DFT results

crystal & space group & theory & calculated band gap [eV] \\
\hline
Ag$_{2}$SiSe$_{3}$ & Cmc2$_{1}$ & B1WC & 1.48 \\
alpha-CdCs$_{2}$I$_{4}$ & P2$_{1}$/m & HSE & 3.85 \\